DFT results

Within r2SCAN meta-GGA, trigonal W₉Al₂Si [P-3c1] is found to have a formation energy per atom of -0.08 eV per atom.